We ran HSE06 hybrid DFT on Al on Si's site next to interstitial H in 4H-SiC (P63mc) and found that its total magnetic moment in charge state 0 is 0 Bohr magnetons and its total magnetic moment in charge state -2 is 0 Bohr magnetons.
We ran HSE06 hybrid DFT on a missing molybdenum atom complexed with fluorine replacing sulfur in 2H-MoS2 (P63/mmc) (remark: another spin is within 0.1 eV) and found that its total magnetic moment in charge state -1 is 0 Bohr magnetons.